With r2SCAN+rVV10, we obtain for a surface Si atom (bonded to 4 Ni and Si, and to F of the adsorbate; 0.1 Å above the adsorbate-free surface's top heavy atom; one of 2 alike) beside reacted MoF6 (split into F4Mo (on Ni and Si) and 2 × F (on Si)) on bare (010) surface of NiSi (space group Pnma, b < a and b < c) (adsorbed at an areal density of 0.89/nm²) (remark: the thin slab distorts; the surface is metastable, as it has a lower form; other products may be lower) a shortest bond length Si-Ni of 2.30 Å, a longest bond length Si-Ni of 2.42 Å, a bond length Si-Si of 2.47 Å and a bond length Si-F (to the adsorbate) of 1.60 Å.